{"formula": "orthorhombic potassium germanium bromide", "sg": "Pna21", "xc": "r²SCAN+rVV10", "density ρ [g/cc]": 3.63, "formation energy ΔEcp relative to the most competing phases [meV per atom]": -3, "cohesive energy [eV atom⁻¹]": 3.05}
{"formula": "rhombohedral CeIr2Al", "sg": "R-3m", "xc": "r²SCAN", "density ρ [g/cc]": 13.00, "cohesive energy [eV atom⁻¹]": 6.41, "Fermi-level density of states [per eV per atom]": 0.755}
{"formula": "rhombohedral cesium tin fluoride", "sg": "R3m", "xc": "LDA", "density ρ [g/cc]": 5.08}
{"formula": "triclinic K2SiTe4", "sg": "P-1", "xc": "r²SCAN+rVV10", "density ρ [g/cc]": 3.88, "cohesive energy [eV atom⁻¹]": 3.05}
{"formula": "hexagonal NH4Ga(HPO3)2", "sg": "P63", "xc": "r²SCAN", "density ρ [g/cc]": 2.66, "formation energy ΔEcp relative to the most competing phases [meV per atom]": -2, "cohesive energy [eV atom⁻¹]": 4.26}
{"formula": "tetragonal MgAl2SiP4", "sg": "I-4", "xc": "r²SCAN", "density ρ [g/cc]": 2.31, "formation energy ΔEcp relative to the most competing phases [meV per atom]": 38}
{"formula": "Sn2SiSF6", "sg": "P1", "xc": "r²SCAN+rVV10", "density ρ [g/cc]": 4.08, "formation energy ΔEcp relative to the most competing phases [meV per atom]": 89, "cohesive energy [eV atom⁻¹]": 4.50}
{"formula": "rhombohedral potassium thioantimonate", "sg": "R3c", "xc": "r²SCAN", "density ρ [g/cc]": 2.60, "formation energy ΔEcp relative to the most competing phases [meV per atom]": -42, "cohesive energy [eV atom⁻¹]": 3.19}